Simulation summary

- InGaZnO4 with an amorphous structure, Zn atom (bonded to 4 O; 3.25 Å from the defect) at an O vacancy (charge +2; the missing O was bonded to 2 In, 1 Ga and 1 Zn; nearest metals Zn at 2.5 Å, In at 2.5 Å, Ga at 2.7 Å, In at 2.8 Å and Zn at 3.1 Å): LAK on r2SCAN geometries (remark: such values missed their lab check; a learned potential made the glass) ⁶⁷Zn quadrupole coupling constant (C_Q) 18.7 MHz
- amorphous In-Zn-O with In:Zn = 1:5, Zn atom (bonded to 5 O; to 4 O without the defect; 3.92 Å from the defect) at interstitial H (charge -1; as H on metal; nearest metals Zn at 1.6 Å, Zn at 1.9 Å, Zn at 2.4 Å, Zn at 2.4 Å and Zn at 2.9 Å): DFT-r2SCAN (remark: such values missed their lab check; a learned potential made the glass; usually not the lowest form at this charge) ⁶⁷Zn quadrupole coupling constant (C_Q) -18.3 MHz, quadrupolar asymmetry parameter ηQ 0.39
- amorphous In-Zn-O with In:Zn = 2:1, Zn atom (with a share of the trapped electrons; neighbours O at 1.90, 1.94 and 2.19 Å; nearest metal In at 2.72 Å; 1.76 Å from the defect) at an O vacancy holding one H (charge -1; as H on metal; the missing O was bonded to 3 In and 1 Zn; nearest metals Zn at 1.8 Å, In at 1.8 Å, In at 2.2 Å, Zn at 2.9 Å and In at 3.2 Å): LAK on r2SCAN geometries (remark: such values missed their lab check; a learned potential made the glass; it may ionize in a larger cell; metals trap two of the electrons, and in HSE06 such forms are almost never as stable as charge +1) ⁶⁷Zn quadrupole coupling constant (C_Q) 27.2 MHz, quadrupolar asymmetry parameter ηQ 0.57
- amorphous In-Ga-Zn oxide (In:Ga:Zn = 1:1:2), Zn atom (bonded to 4 O; 3.69 Å from the defect) at an O vacancy holding one H (charge -1; as H on metal; the missing O was bonded to 2 In and 2 Zn; nearest metals Zn at 1.6 Å, In at 1.9 Å, Zn at 2.3 Å, In at 2.8 Å and Zn at 3.5 Å): HSE06 on r2SCAN geometries (remark: such values missed their lab check; a learned potential made the glass; metals trap two of the electrons, and in HSE06 such forms are almost never as stable as charge +1) ⁶⁷Zn quadrupole coupling constant (C_Q) 15.4 MHz
- amorphous Ga-Zn oxide (Ga:Zn = 5:1), Zn atom (bonded to 4 O; 3.52 Å from the defect) at an O vacancy (charge 0; the missing O was bonded to 3 Ga; nearest metals Ga at 1.4 Å, Ga at 1.5 Å, Ga at 2.1 Å, Ga at 3.2 Å and Ga at 3.3 Å): HSE06 on r2SCAN geometries (remark: such values missed their lab check; a learned potential made the glass; the sign means little, as η is near 1) ⁶⁷Zn quadrupole coupling constant (C_Q) 21.2 MHz
- amorphous In-Zn-O with In:Zn = 1:3, Zn atom (neighbours O at 1.91, 2.00, 2.07 and 2.41 Å; H at 1.65 Å; nearest metal Zn at 2.86 Å; 1.65 Å from the defect) at an O vacancy holding one H (charge -1; as H on metal; the missing O was bonded to 4 Zn; nearest metals Zn at 1.3 Å, Zn at 1.7 Å, Zn at 1.7 Å, Zn at 2.8 Å and In at 3.3 Å): LAK on r2SCAN geometries (remark: such values missed their lab check; a learned potential made the glass; it may ionize in a larger cell; metals trap two of the electrons, and in HSE06 such forms are almost never as stable as charge +1; includes a lasting rearrangement of the glass) ⁶⁷Zn quadrupole coupling constant (C_Q) 18.6 MHz, quadrupolar asymmetry parameter ηQ 0.60
- amorphous Ga-Zn oxide (Ga:Zn = 1:5), Zn atom (bonded to 4 O; 3.51 Å from the defect) at an O vacancy holding two H (charge +2; as one H on metal and a hydroxyl; the missing O was bonded to 4 Zn; nearest metals Zn at 2.1 Å, Zn at 2.2 Å, Zn at 2.3 Å, Zn at 2.8 Å and Zn at 3.7 Å): LAK on r2SCAN geometries (remark: such values missed their lab check; a learned potential made the glass) ⁶⁷Zn quadrupole coupling constant (C_Q) 14.6 MHz
- amorphous Ga-Zn oxide (Ga:Zn = 2:1), Zn atom (bonded to 4 O; 2.70 Å from the defect) at an O vacancy holding two H (charge 0; as two H on metals; the missing O was bonded to 3 Ga; nearest metals Ga at 1.6 Å, Ga at 2.2 Å, Ga at 3.1 Å, Zn at 3.2 Å and Ga at 3.3 Å): DFT-r2SCAN (remark: such values missed their lab check; a learned potential made the glass) ⁶⁷Zn quadrupole coupling constant (C_Q) 16.9 MHz, quadrupolar asymmetry parameter ηQ 0.17
- non-crystalline In–Ga–Zn oxide with [In]:[Ga]:[Zn] = 2:1:2, Zn atom (bonded to 5 O; to 4 O without the defect; 3.77 Å from the defect) at interstitial H (charge -1; as a hydroxyl; nearest metals Zn at 2.3 Å, In at 2.5 Å, Zn at 2.5 Å, In at 2.6 Å and Ga at 2.7 Å): DFT-r2SCAN (remark: such values missed their lab check; a learned potential made the glass; it may ionize in a larger cell; metals trap two of the electrons, and in HSE06 such forms are almost never as stable as charge +1; includes a lasting rearrangement of the glass) ⁶⁷Zn quadrupole coupling constant (C_Q) -15.5 MHz, quadrupolar asymmetry parameter ηQ 0.42
- non-crystalline In–Ga–Zn oxide with [In]:[Ga]:[Zn] = 1:3:2, Zn atom (bonded to 4 O at 1.85 to 2.20 Å), sample 7, generated by quenching, no defect introduced: r2SCAN with semicore states (remark: such values missed their lab check; a learned potential made the glass) ⁶⁷Zn quadrupole coupling constant (C_Q) 29.7 MHz
- non-crystalline In–Ga–Zn oxide with [In]:[Ga]:[Zn] = 10:1:1, Zn atom (bonded to 4 O; 3.92 Å from the defect) at interstitial H (charge -1; as H on metal; nearest metals In at 1.8 Å, In at 2.1 Å, Ga at 2.9 Å, In at 3.6 Å and In at 3.7 Å): DFT-r2SCAN (remark: such values missed their lab check; a learned potential made the glass; usually not the lowest form at this charge) ⁶⁷Zn quadrupole coupling constant (C_Q) -18.3 MHz, quadrupolar asymmetry parameter ηQ 0.84
- non-crystalline In–Ga–Zn oxide with [In]:[Ga]:[Zn] = 5:1:3, Zn atom (bonded to 5 O; 3.82 Å from the defect) at an O vacancy holding two H (charge +2; as one H on metal and a hydroxyl; the missing O was bonded to 3 In and 1 Ga; nearest metals Ga at 1.8 Å, In at 2.3 Å, In at 2.3 Å, In at 2.3 Å and In at 3.5 Å): HSE06 on r2SCAN geometries (remark: such values missed their lab check; a learned potential made the glass) ⁶⁷Zn quadrupole coupling constant (C_Q) -6.8 MHz
- amorphous Ga-Zn-O with Ga:Zn = 1:2, Zn atom (bonded to 4 O; 3.32 Å from the defect) at interstitial H (charge +1; as a hydroxyl; nearest metals Zn at 2.5 Å, Zn at 2.7 Å, Zn at 2.8 Å, Ga at 2.8 Å and Ga at 3.1 Å): LAK on r2SCAN geometries (remark: such values missed their lab check; a learned potential made the glass; includes a lasting rearrangement of the glass) ⁶⁷Zn quadrupole coupling constant (C_Q) 20.2 MHz
- non-crystalline In–Ga–Zn oxide with [In]:[Ga]:[Zn] = 1:3:6, Zn atom (bonded to 4 O; 3.69 Å from the defect) at an O vacancy holding two H (charge +2; as one H on metal and a hydroxyl; the missing O was bonded to 1 In, 1 Ga and 2 Zn; nearest metals Ga at 1.9 Å, Zn at 2.0 Å, Zn at 2.2 Å, In at 3.1 Å and Ga at 3.5 Å): HSE06 on r2SCAN geometries (remark: such values missed their lab check; a learned potential made the glass) ⁶⁷Zn quadrupole coupling constant (C_Q) 18.6 MHz
- non-crystalline In–Ga–Zn oxide with [In]:[Ga]:[Zn] = 4:2:3, Zn atom (neighbours O at 1.91, 1.99, 2.00 and 2.03 Å; nearest metal Zn at 2.76 Å; 2.0 Å from the defect) at an O vacancy (charge +2; the missing O was bonded to 2 In, 1 Ga and 1 Zn; nearest metals Zn at 2.0 Å, In at 2.3 Å, In at 2.4 Å, Ga at 2.5 Å and Ga at 2.7 Å): HSE06 on r2SCAN geometries (remark: such values missed their lab check; a learned potential made the glass) ⁶⁷Zn quadrupole coupling constant (C_Q) 36.8 MHz, quadrupolar asymmetry parameter ηQ 0.43
- non-crystalline In–Ga–Zn oxide with [In]:[Ga]:[Zn] = 3:1:2, Zn atom (bonded to 4 O; 2.29 Å from the defect) at an O vacancy holding one H (charge -1; as H on metal; the missing O was bonded to 3 In and 1 Zn; nearest metals In at 1.7 Å, In at 2.1 Å, In at 2.5 Å, In at 2.7 Å and Zn at 3.7 Å): LAK on r2SCAN geometries (remark: such values missed their lab check; a learned potential made the glass; it may ionize in a larger cell; metals trap two of the electrons, and in HSE06 such forms are almost never as stable as charge +1) ⁶⁷Zn quadrupole coupling constant (C_Q) -22.5 MHz
- non-crystalline In–Ga–Zn oxide with [In]:[Ga]:[Zn] = 2:1:1, Zn atom (bonded to 4 O; 3.14 Å from the defect) at an O vacancy holding two H (charge 0; as two H on metals; the missing O was bonded to 2 In and 2 Zn; nearest metals Zn at 2.0 Å, In at 2.1 Å, In at 2.2 Å, Zn at 2.5 Å and Zn at 3.4 Å): HSE06 on r2SCAN geometries (remark: such values missed their lab check; a learned potential made the glass) ⁶⁷Zn quadrupole coupling constant (C_Q) -16.1 MHz
- amorphous In-Zn-O with In:Zn = 1:2, Zn atom (bonded to 4 O at 1.89 to 2.01 Å), sample 2, generated by quenching, no defect introduced: DFT-r2SCAN (remark: such values missed their lab check; a learned potential made the glass) ⁶⁷Zn quadrupole coupling constant (C_Q) 20.3 MHz, quadrupolar asymmetry parameter ηQ 0.72
- non-crystalline In–Ga–Zn oxide with [In]:[Ga]:[Zn] = 5:1:6, Zn atom (bonded to 5 O; 2.52 Å from the defect) at interstitial H (charge -1; as a hydroxyl; nearest metals Zn at 2.4 Å, Zn at 2.5 Å, In at 2.6 Å, In at 2.6 Å and In at 3.1 Å): DFT-r2SCAN (remark: such values missed their lab check; a learned potential made the glass; it may ionize in a larger cell; metals trap two of the electrons, and in HSE06 such forms are almost never as stable as charge +1; includes a lasting rearrangement of the glass) ⁶⁷Zn quadrupole coupling constant (C_Q) -14.1 MHz, quadrupolar asymmetry parameter ηQ 0.41
- non-crystalline In–Ga–Zn oxide with [In]:[Ga]:[Zn] = 1:1:4, Zn atom (bonded to 4 O; 2.58 Å from the defect) at interstitial H (charge -1; as a hydroxyl; nearest metals Ga at 2.4 Å, Zn at 2.5 Å, Zn at 2.6 Å, Ga at 2.8 Å and Ga at 3.0 Å): DFT-r2SCAN (remark: such values missed their lab check; a learned potential made the glass; it may ionize in a larger cell; metals trap two of the electrons, and in HSE06 such forms are almost never as stable as charge +1) ⁶⁷Zn quadrupole coupling constant (C_Q) 13.7 MHz, quadrupolar asymmetry parameter ηQ 0.66